First-principles data

Within r²SCAN+rVV10, antiperovskite Nd3PbN in Pm-3m is found to have an electron occupation of the 2p subshell per nitrogen atom of 4.0 and a band center ε_2p − E_F of occupied N states of -3.49 eV.
Na2YBiS4 in P2/m was studied in hybrid DFT (HSE06), where its calculated smallest direct band-gap energy E_g,dir equals 2.90 eV, its bandgap calculated with spin–orbit coupling (SOC) equals 2.22 eV and its calculated E_g^dir (with SOC) equals 2.37 eV.
Zr5SiSb2 in I4/mcm was studied in DFT (r2SCAN), where its density of states at the Fermi level with spin-orbit coupling equals 0.59 per eV per atom.
Ho3Ag3Ga8 in Immm was studied in DFT (r2SCAN), where its PDOS(E_F) of holmium 5d orbitals per eV per atom of Ho equals 0.39, its PDOS(E_F) of silver 4d orbitals per eV per atom of Ag equals 0.048, its PDOS(E_F) of gallium 4s orbitals per eV per atom of Ga equals 0.029 and its PDOS(E_F) of gallium 4p orbitals per eV per atom of Ga equals 0.12.